Calculations on YNbN2Se (P-6m2, #187) with PBEsol yield a ρ_calc of 6.270 g/cc, an average nearest-neighbor distance ⟨d_NN⟩ of 2.211 Å, an a of 3.663 Å, a cell length c of 13.17 Å and an average nearest-neighbor distance around Se (CN = 6) of 2.905 Å.
Calculations on Li4Cu2GeSb (P-4m2) (1 + 1 superlattice) with PBE yield a ρ_calc of 4.982 g/cc, an average nearest-neighbor distance ⟨d_NN⟩ of 2.626 Å, an a of 4.323 Å, a cell length c of 6.230 Å, an average nearest-neighbor distance around Ge (CN = 8) of 2.589 Å and an average nearest-neighbor distance around Sb (CN = 8) of 2.744 Å.
Calculations on CoNiAg2Cu4 (P4/mmm, #123) (1/1 superlattice) with PBEsol (remark: not the ground state) yield a ρ_calc of 9.784 g/cc, an average nearest-neighbor distance ⟨d_NN⟩ of 2.580 Å, an a of 3.748 Å, a cell length c of 7.098 Å, an average nearest-neighbor distance around Ni (CN = 12) of 2.603 Å and an average nearest-neighbor distance around Co (CN = 12) of 2.605 Å.
Calculations on GaAlAsP (Pm) (3 + 3 superlattice) with PBEsol yield a ρ_calc of 3.916 g/cc, an average nearest-neighbor distance ⟨d_NN⟩ of 2.390 Å, an a of 6.454 Å, a b-axis length of 11.78 Å, a cell length c of 6.780 Å and an interaxial angle β in the conventional cell of 90.01 degrees.
With r2SCAN+D3(BJ), we obtain for SiGeS4 (Pbcm, #57) (2/2 superlattice) a ρ_calc of 2.528 g/cc, an average nearest-neighbor distance ⟨d_NN⟩ of 2.179 Å, an a of 11.43 Å, a b-axis length of 9.263 Å, a cell length c of 5.682 Å and an average nearest-neighbor distance around Si (CN = 4) of 2.143 Å.
Calculations on Cu4CoNiSn2 (C2/m, #12) (2/2 superlattice) with PBE yield a ρ_calc of 9.106 g/cc, an average nearest-neighbor distance ⟨d_NN⟩ of 2.574 Å, an a of 9.613 Å, a b-axis length of 5.343 Å, a cell length c of 8.653 Å and an interaxial angle β in the conventional cell of 90.00 degrees.
Calculations on HfTiTaNbN4 (P2/m, #10) (1/1 superlattice) with r2SCAN yield a ρ_calc of 10.85 g/cc, an average nearest-neighbor distance ⟨d_NN⟩ of 2.188 Å, an a of 5.360 Å, a b-axis length of 3.103 Å, a cell length c of 5.428 Å and an interaxial angle β in the conventional cell of 109.4 degrees.
With r2SCAN, we obtain for PbCdSeS (R3m, #160) a ρ_calc of 7.240 g/cc, an average nearest-neighbor distance ⟨d_NN⟩ of 2.848 Å, an a of 4.114 Å, a cell length c of 20.21 Å and an average nearest-neighbor distance around S (CN = 6) of 2.879 Å.
With PBEsol, we obtain for Li2CuHgSb2 (P3m1, #156) (1/1 superlattice) a ρ_calc of 7.118 g/cc, an average nearest-neighbor distance ⟨d_NN⟩ of 2.698 Å, an a of 4.386 Å, a cell length c of 7.305 Å, an average nearest-neighbor distance around Hg (CN = 7) of 2.835 Å and an average nearest-neighbor distance around Cu (CN = 7) of 2.655 Å.
With PBEsol, we obtain for CoMn (P-6m2) a ρ_calc of 9.350 g/cc, an average nearest-neighbor distance ⟨d_NN⟩ of 2.411 Å, an a of 2.444 Å, a cell length c of 3.911 Å and an average nearest-neighbor distance around Mn (CN = 12) of 2.427 Å.
With PBEsol, we obtain for NaAgCl2 (Pmmm, #47) (3/3 superlattice) a ρ_calc of 3.985 g/cc, an average nearest-neighbor distance ⟨d_NN⟩ of 2.735 Å, an a of 3.942 Å, a b-axis length of 5.524 Å, a cell length c of 11.58 Å and an average nearest-neighbor distance around Na (CN = 6) of 2.784 Å.
With rev-vdW-DF2, we obtain for Sn2Ge2SeSTe2 (Pm, #6) (2/2 superlattice) a ρ_calc of 5.628 g/cc, an average nearest-neighbor distance ⟨d_NN⟩ of 2.682 Å, an a of 4.776 Å, a b-axis length of 4.092 Å, a cell length c of 22.61 Å and an interaxial angle β in the conventional cell of 90.03 degrees.
Calculations on HfTiO4 (P-42_1m, #113) (2/2 superlattice) with PBEsol yield a ρ_calc of 7.088 g/cc, an average nearest-neighbor distance ⟨d_NN⟩ of 1.969 Å, an a of 4.704 Å, a cell length c of 6.149 Å, an average nearest-neighbor distance around Ti (CN = 6) of 1.971 Å and an average nearest-neighbor distance around Hf (CN = 6) of 2.065 Å. In the lab, HfTiO4 (Pbcn) shows a density of 7.21 g/cm³.
Calculations on CdHgO2 (P4/nmm, #129) (4/4 superlattice) with PBEsol yield a ρ_calc of 10.58 g/cc, an average nearest-neighbor distance ⟨d_NN⟩ of 2.345 Å, an a of 3.341 Å, a cell length c of 19.40 Å, an average nearest-neighbor distance around Cd (CN = 6) of 2.356 Å and an average nearest-neighbor distance around Hg (CN = 6) of 2.411 Å.
With PBEsol, we obtain for ZrSnSe2S2 (Cmmm, #65) (3/3 superlattice) a ρ_calc of 4.852 g/cc, an average nearest-neighbor distance ⟨d_NN⟩ of 2.555 Å, an a of 8.742 Å, a b-axis length of 8.795 Å, a cell length c of 11.54 Å and an average nearest-neighbor distance around S (CN = 3) of 2.558 Å.
Calculations on LaCeBr6 (P-6, #174) with PBE yield a ρ_calc of 4.914 g/cc, an average nearest-neighbor distance ⟨d_NN⟩ of 3.075 Å, an a of 8.181 Å, a cell length c of 4.422 Å and an average nearest-neighbor distance around Br (CN = 11) of 3.506 Å.